compound & case & functional & remark & IR intensity per cell from the dynamic dipole normal to the surface [km/mol] \\
\hline
α-cristobalite SiO2(101) with 4.9 single silanols per nm² & band of the bend of OH bonded to Si (the highest in wavenumber of 3 such; one mode per cell) at the reacting site before the step Zr-O-H* + HfCl4 → Zr-O-HfCl3* + HCl (earlier: ZrCl4 binds at O-H and loses Cl as HCl, then H2O replaces the grafted group's Cl with OH, releasing HCl (three times)), 1.6 nm² cell & PBEsol & not checked against measurements & 27 \\